When an O atom (neighbours Ga at 1.82 Å (which has 4 O), Zn at 2.03 Å (4 O), In at 2.10 Å (6 O)) in a-InGaZnO4 (cooling rate 3 K/ps) (defect-free, quenched sample 5, 1 eV broadening, energy scale calibrated to ZnO's measured peak) is calculated with LAK with a full core hole on r2SCAN geometries (remark: not checked against measurements; a learned potential made the glass), the O K-edge XAS peak cross-section (1st of 2 peaks) is 1.06 Mb and the O K-edge absorption cross section at the 2nd of 2 peaks is 0.81 Mb.

We ran LAK with a full core hole on r2SCAN geometries on an O atom (of a hydroxyl; neighbours Ga at 1.93 Å (which has 5 O), Zn at 2.18 Å (5 O), Zn at 2.24 Å (5 O); H at 0.971 Å; 0.97 Å from the defect) at interstitial H (charge +1; as a hydroxyl; nearest metals Ga at 2.3 Å, Zn at 2.6 Å, Zn at 2.6 Å, Ga at 3.0 Å and Zn at 3.3 Å) in amorphous Ga-Zn oxide (Ga:Zn = 2:1) (1 eV broadening, energy scale calibrated to ZnO's measured peak) (remark: not checked against measurements; a learned potential made the glass) and found that its O K-edge XAS peak cross-section (1st of 3 peaks) is 1.97 Mb, its O K-edge absorption cross section at the 2nd of 3 peaks is 0.64 Mb and its peak absorption cross section σ_peak at the oxygen K edge (3rd peak out of 3) is 0.57 Mb.

We ran r2SCAN with a full core hole on an O atom (neighbours Ga at 1.83 Å (which has 4 O), Ga at 1.86 Å (4 O), Zn at 2.02 Å (4 O)) in amorphous indium gallium zinc oxide with an atomic ratio of In:Ga:Zn = 1:2:1 (defect-free, quenched sample 6, 1 eV broadening, energy scale calibrated to ZnO's measured peak) (remark: not checked against measurements; a learned potential made the glass) and found that its O K-edge XAS peak cross-section (1st of 2 peaks) is 1.15 Mb and its O K-edge absorption cross section at the 2nd of 2 peaks is 1.15 Mb.

When an O atom (neighbours Ga at 1.82 Å (which has 4 O), Ga at 1.87 Å (5 O), Zn at 1.94 Å (4 O)) in amorphous indium gallium zinc oxide with an atomic ratio of In:Ga:Zn = 1:4:1 (defect-free, quenched sample 6, 1 eV broadening, energy scale calibrated to ZnO's measured peak) is calculated with r2SCAN with a full core hole (remark: not checked against measurements; a learned potential made the glass), the O K-edge XAS peak cross-section (1st of 4 peaks) is 0.95 Mb, the O K-edge absorption cross section at the 2nd of 4 peaks is 0.85 Mb, the peak absorption cross section σ_peak at the oxygen K edge (3rd peak out of 4) is 0.54 Mb and the peak absorption cross section σ_peak at the oxygen K edge (4th peak out of 4) is 0.42 Mb.

We ran r2SCAN with a full core hole on an O atom (of a hydroxyl; neighbours Ga at 1.88 Å (which has 5 O), Zn at 2.02 Å (4 O); H at 0.994 Å; 0.99 Å from the defect) at interstitial H (charge +1; as a hydroxyl; nearest metals Zn at 2.2 Å, Ga at 2.3 Å, Zn at 2.4 Å, Zn at 2.6 Å and Ga at 2.6 Å) in amorphous ternary oxide containing gallium and zinc in a mole ratio of 1 to 1 (1 eV broadening, energy scale calibrated to ZnO's measured peak) (remark: not checked against measurements; a learned potential made the glass) and found that its σ_abs at the only O K-edge peak is 1.62 Mb.

We ran r2SCAN with half a core hole on an O atom (neighbours Ga at 2.02 Å (which has 5 O), In at 2.09 Å (5 O), In at 2.12 Å (4 O), In at 2.35 Å (6 O)) in amorphous indium gallium zinc oxide with an atomic ratio of In:Ga:Zn = 3:2:1 (defect-free, quenched sample 5, 1 eV broadening, energy scale calibrated to ZnO's measured peak) (remark: not checked against measurements; a learned potential made the glass) and found that its O K-edge XAS peak cross-section (1st of 4 peaks) is 0.72 Mb, its O K-edge absorption cross section at the 2nd of 4 peaks is 1.13 Mb, its peak absorption cross section σ_peak at the oxygen K edge (3rd peak out of 4) is 0.95 Mb and its peak absorption cross section σ_peak at the oxygen K edge (4th peak out of 4) is 0.98 Mb.

We ran LAK with a full core hole on r2SCAN geometries on an O atom (neighbours Ga at 1.84 Å (which has 4 O), Zn at 1.87 Å (4 O), In at 2.19 Å (6 O); 2.65 Å from the defect) at an O vacancy (charge +2; the missing O was bonded to 2 In and 1 Zn; nearest metals In at 2.3 Å, In at 2.5 Å, Zn at 2.8 Å, Ga at 2.9 Å and Ga at 3.0 Å) in amorphous indium gallium zinc oxide with an atomic ratio of In:Ga:Zn = 2:1:3 (1 eV broadening, energy scale calibrated to ZnO's measured peak) (remark: not checked against measurements; a learned potential made the glass) and found that its O K-edge XAS peak cross-section (1st of 2 peaks) is 0.96 Mb and its O K-edge absorption cross section at the 2nd of 2 peaks is 0.41 Mb.

When an O atom (neighbours Ga at 1.86 Å (which has 4 O), In at 2.09 Å (5 O), Ga at 2.12 Å (5 O), In at 2.26 Å (6 O)) in amorphous ternary oxide containing indium and gallium in a mole ratio of 1 to 2 (defect-free, quenched sample 4, 1 eV broadening, energy scale calibrated to ZnO's measured peak) is calculated with r2SCAN with a full core hole (remark: not checked against measurements; a learned potential made the glass), the O K-edge XAS peak cross-section (1st of 4 peaks) is 1.07 Mb, the O K-edge absorption cross section at the 2nd of 4 peaks is 0.82 Mb, the peak absorption cross section σ_peak at the oxygen K edge (3rd peak out of 4) is 0.94 Mb and the peak absorption cross section σ_peak at the oxygen K edge (4th peak out of 4) is 0.37 Mb.

When an O atom (neighbours Zn at 1.91 Å (which has 4 O), Ga at 1.95 Å (5 O), Zn at 2.01 Å (4 O), Zn at 2.02 Å (5 O)) in amorphous ternary oxide containing gallium and zinc in a mole ratio of 1 to 2 (defect-free, quenched sample 4, 1 eV broadening, energy scale calibrated to ZnO's measured peak) is calculated with r2SCAN with a full core hole (remark: not checked against measurements; a learned potential made the glass), the O K-edge XAS peak cross-section (1st of 3 peaks) is 1.18 Mb, the O K-edge absorption cross section at the 2nd of 3 peaks is 0.91 Mb and the peak absorption cross section σ_peak at the oxygen K edge (3rd peak out of 3) is 0.78 Mb.

We ran r2SCAN with half a core hole on an O atom (neighbours Ga at 1.82 Å (which has 4 O), Zn at 1.95 Å (4 O), Zn at 2.01 Å (4 O)) in amorphous Ga-Zn oxide (Ga:Zn = 5:1) (defect-free, quenched sample 1, 1 eV broadening, energy scale calibrated to ZnO's measured peak) (remark: not checked against measurements; a learned potential made the glass) and found that its O K-edge XAS peak cross-section (1st of 4 peaks) is 0.96 Mb, its O K-edge absorption cross section at the 2nd of 4 peaks is 0.84 Mb, its peak absorption cross section σ_peak at the oxygen K edge (3rd peak out of 4) is 0.82 Mb and its peak absorption cross section σ_peak at the oxygen K edge (4th peak out of 4) is 0.50 Mb.

When an O atom (neighbours Ga at 1.91 Å (which has 4 O), Ga at 1.92 Å (4 O), In at 2.24 Å (6 O), In at 2.26 Å (6 O)) in amorphous ternary oxide containing indium and gallium in a mole ratio of 2 to 1 (defect-free, quenched sample 1, 1 eV broadening, energy scale calibrated to ZnO's measured peak) is calculated with LAK with a full core hole on r2SCAN geometries (remark: not checked against measurements; a learned potential made the glass), the O K-edge XAS peak cross-section (1st of 2 peaks) is 1.34 Mb and the O K-edge absorption cross section at the 2nd of 2 peaks is 0.41 Mb.

We ran r2SCAN with half a core hole on an O atom (neighbours Ga at 1.89 Å (which has 4 O), Ga at 1.90 Å (5 O), In at 2.33 Å (6 O), In at 2.48 Å (6 O)) in amorphous indium gallium zinc oxide with an atomic ratio of In:Ga:Zn = 2:1:2 (defect-free, quenched sample 7, 1 eV broadening, energy scale calibrated to ZnO's measured peak) (remark: not checked against measurements; a learned potential made the glass) and found that its O K-edge XAS peak cross-section (1st of 2 peaks) is 1.33 Mb and its O K-edge absorption cross section at the 2nd of 2 peaks is 1.13 Mb.